First-principles data

Si at the Σ13 (431)[-111] symmetric tilt grain boundary in bcc W, one segregated atom for every 1.02 nm² of boundary; DFT (PBEsol) (remark: the same calculation in r2SCAN missed its lab check); E_seg at the most favorable segregation site, relative to a substitutional site in bulk W (negative if bound): -1.08 eV